When BaSrHf6O12 [R3m] is calculated with LAK (remark: doubtful: it includes the strain energy of another functional's geometry), the BaHf3O6–SrHf3O6 mixing energy (R3m endmembers as reference) is 8.416 meV atom⁻¹.